Within HSE06, L12 Mn3Ir in #221 is found to have an enthalpy of formation of -0.33 eV per atom.